Calculations on AlInSb$_{2}$ in P3m1, trigonal with r2SCAN yield a theoretical min. direct gap of 0.839 eV.